Simulation summary

the Mn-Fe-Co compound Mn2Fe3Co3 (space group R-3m) was studied in MEAM (force field), where its C44 equals 46.22 GPa, its isotropic Poisson ratio (VRH) equals 0.357, its isotropic aggregate V_P equals 5.560 km s⁻¹, its transverse sound velocity v_t of the polycrystalline aggregate equals 2.620 km s⁻¹ and its Debye temperature (elastic) equals 387.7 K.

cesium potassium fluoride (Cs3KF4) (space group R3m) was studied in SevenNet-l3i5 (machine-learned potential), where its C44 equals 8.17 GPa, its isotropic Poisson ratio (VRH) equals 0.284, its isotropic aggregate V_P equals 2.689 km s⁻¹, its transverse sound velocity v_t of the polycrystalline aggregate equals 1.478 km s⁻¹ and its Debye temperature (elastic) equals 162.8 K.

Within PET-MAD-S 1.6 (machine-learned potential), HgZn7S7Se (space group P3m1) is found to have a C44 of 25.39 GPa, an isotropic Poisson ratio (VRH) of 0.314, an isotropic aggregate V_P of 4.765 km s⁻¹, a transverse sound velocity v_t of the polycrystalline aggregate of 2.480 km s⁻¹ and a Debye temperature (elastic) of 301.1 K.

Within Stillinger-Weber (force field), HgZnSTe (space group R3m) is found to have a C44 of 21.65 GPa, an isotropic Poisson ratio (VRH) of 0.336, an isotropic aggregate V_P of 3.809 km s⁻¹, a transverse sound velocity v_t of the polycrystalline aggregate of 1.893 km s⁻¹ and a Debye temperature (elastic) of 211.8 K.

Within PET-OMat-S (machine-learned potential), molybdenum tin germanide (Mo2SnGe) (space group R3m) is found to have a C44 of 81.85 GPa, an isotropic Poisson ratio (VRH) of 0.347, an isotropic aggregate V_P of 4.929 km s⁻¹, a transverse sound velocity v_t of the polycrystalline aggregate of 2.386 km s⁻¹ and a Debye temperature (elastic) of 308.0 K.

Within MACE-MPA-0 (machine-learned potential), Cd4MgS4Te (space group I-4m2) is found to have a C44 of 22.43 GPa, an isotropic Poisson ratio (VRH) of 0.360, an isotropic aggregate V_P of 3.909 km s⁻¹, a transverse sound velocity v_t of the polycrystalline aggregate of 1.826 km s⁻¹ and a Debye temperature (elastic) of 202.8 K.

Within PET-OMat-S (machine-learned potential), Cs3K2AuP2 (space group R-3m) is found to have a C44 of 5.14 GPa, an isotropic Poisson ratio (VRH) of 0.311, an isotropic aggregate V_P of 2.523 km s⁻¹, a transverse sound velocity v_t of the polycrystalline aggregate of 1.321 km s⁻¹ and a Debye temperature (elastic) of 133.3 K.

Within GGA-PBEsol, the Sc-Pd-Ag compound Sc2PdAg (space group Fm-3m) is found to have a C44 of 41.70 GPa, an isotropic Poisson ratio (VRH) of 0.364, an isotropic aggregate V_P of 4.682 km s⁻¹, a transverse sound velocity v_t of the polycrystalline aggregate of 2.165 km s⁻¹ and a Debye temperature (elastic) of 275.3 K.

Within PET-OMAD-S (machine-learned potential), KHfS2 (space group R-3m) is found to have a C44 of 42.48 GPa, an isotropic Poisson ratio (VRH) of 0.256, an isotropic aggregate V_P of 4.525 km s⁻¹, a transverse sound velocity v_t of the polycrystalline aggregate of 2.592 km s⁻¹ and a Debye temperature (elastic) of 309.8 K.

lutetium copper tin selenide (Lu3CuSnSe7) (space group P63) was studied in MACE-MPA-0 (machine-learned potential) (remark: doubtful), where its C44 equals 17.93 GPa, its isotropic Poisson ratio (VRH) equals 0.366, its isotropic aggregate V_P equals 3.151 km s⁻¹, its transverse sound velocity v_t of the polycrystalline aggregate equals 1.449 km s⁻¹ and its Debye temperature (elastic) equals 169.1 K.

Within MACE-MPA-0 (machine-learned potential), barium cobalt silicide (BaCo2Si) (space group P63/mmc) is found to have a C44 of 17.29 GPa, an isotropic Poisson ratio (VRH) of 0.316, an isotropic aggregate V_P of 4.827 km s⁻¹, a transverse sound velocity v_t of the polycrystalline aggregate of 2.504 km s⁻¹ and a Debye temperature (elastic) of 304.6 K.

Within SevenNet-0 (machine-learned potential), Mo3NbCN3 (space group P3m1) is found to have a C44 of 92.76 GPa, an isotropic Poisson ratio (VRH) of 0.353, an isotropic aggregate V_P of 7.357 km s⁻¹, a transverse sound velocity v_t of the polycrystalline aggregate of 3.505 km s⁻¹ and a Debye temperature (elastic) of 532.8 K.

K5PtAuO2 (space group P4/mmm) was studied in GAM, where its C44 equals 8.42 GPa, its isotropic Poisson ratio (VRH) equals 0.262, its isotropic aggregate V_P equals 3.134 km s⁻¹, its transverse sound velocity v_t of the polycrystalline aggregate equals 1.781 km s⁻¹ and its Debye temperature (elastic) equals 188.8 K.

Within MACE-MPA-0 (machine-learned potential), lanthanum silver nitride (La3AgN3) (space group P4/mmm) is found to have a C44 of 41.26 GPa, an isotropic Poisson ratio (VRH) of 0.286, an isotropic aggregate V_P of 4.708 km s⁻¹, a transverse sound velocity v_t of the polycrystalline aggregate of 2.576 km s⁻¹ and a Debye temperature (elastic) of 321.5 K.

Within PET-OMat-S (machine-learned potential), YGa2 (space group I41/amd) is found to have a C44 of 49.82 GPa, an isotropic Poisson ratio (VRH) of 0.232, an isotropic aggregate V_P of 4.737 km s⁻¹, a transverse sound velocity v_t of the polycrystalline aggregate of 2.797 km s⁻¹ and a Debye temperature (elastic) of 333.1 K.

Within SevenNet-0 (machine-learned potential), ScCuOSe (space group R-3m) is found to have a C44 of 51.46 GPa, an isotropic Poisson ratio (VRH) of 0.343, an isotropic aggregate V_P of 5.446 km s⁻¹, a transverse sound velocity v_t of the polycrystalline aggregate of 2.663 km s⁻¹ and a Debye temperature (elastic) of 359.2 K.

rubidium potassium lead arsenide (RbKPb2As2) (space group P3m1) was studied in PET-MAD-S 1.6 (machine-learned potential), where its C44 equals 17.64 GPa, its isotropic Poisson ratio (VRH) equals 0.246, its isotropic aggregate V_P equals 2.801 km s⁻¹, its transverse sound velocity v_t of the polycrystalline aggregate equals 1.626 km s⁻¹ and its Debye temperature (elastic) equals 165.5 K.

the Ru-Ir-Ni compound Ru5Ir2Ni (space group R-3m) was studied in MACE-MPA-0 (machine-learned potential), where its C44 equals 47.23 GPa, its isotropic Poisson ratio (VRH) equals 0.389, its isotropic aggregate V_P equals 5.465 km s⁻¹, its transverse sound velocity v_t of the polycrystalline aggregate equals 2.331 km s⁻¹ and its Debye temperature (elastic) equals 324.7 K.

IrSeF (space group P3m1) (same cell size and shape as IrSF) was studied in PET-MAD-S 1.6+D3(BJ) (machine-learned potential), where its C44 equals 30.60 GPa and its isotropic Poisson ratio (VRH) equals 0.340.

Within SevenNet-0 (machine-learned potential), the V-Nb-Fe compound V3NbFe2 (space group P4/mmm) (remark: doubtful: it relaxed to a cell whose proportions differ from the given one's by over 8%) is found to have a C44 of 25.76 GPa, an isotropic Poisson ratio (VRH) of 0.433, an isotropic aggregate V_P of 5.405 km s⁻¹, a transverse sound velocity v_t of the polycrystalline aggregate of 1.853 km s⁻¹ and a Debye temperature (elastic) of 265.3 K.

Cs2IrF5 (space group P4/mmm) was studied in GGA-PBEsol, where its C44 equals 8.93 GPa, its highest Γ-point phonon frequency of the simulation cell equals 620.6 cm^-1, its isotropic Poisson ratio (VRH) equals 0.294, its isotropic aggregate V_P equals 2.721 km s⁻¹, its transverse sound velocity v_t of the polycrystalline aggregate equals 1.471 km s⁻¹ and its Debye temperature (elastic) equals 175.6 K.

Within SevenNet-l3i5 (machine-learned potential), the Nb-Fe-Ni compound Nb3Fe2Ni (space group I4/mmm) is found to have a C44 of 22.91 GPa, an isotropic Poisson ratio (VRH) of 0.433, an isotropic aggregate V_P of 4.937 km s⁻¹, a transverse sound velocity v_t of the polycrystalline aggregate of 1.694 km s⁻¹ and a Debye temperature (elastic) of 234.8 K.

Hg2Zn3S4Se (space group I-4m2) was studied in PET-OMat-S (machine-learned potential), where its C44 equals 20.18 GPa, its isotropic Poisson ratio (VRH) equals 0.347, its isotropic aggregate V_P equals 3.850 km s⁻¹, its transverse sound velocity v_t of the polycrystalline aggregate equals 1.863 km s⁻¹ and its Debye temperature (elastic) equals 218.1 K.

Within GGA-PBEsol, Cd2Zn2STe3 (space group R3m) is found to have a C44 of 16.10 GPa, an isotropic Poisson ratio (VRH) of 0.340, an isotropic aggregate V_P of 3.526 km s⁻¹, a transverse sound velocity v_t of the polycrystalline aggregate of 1.735 km s⁻¹ and a Debye temperature (elastic) of 189.6 K.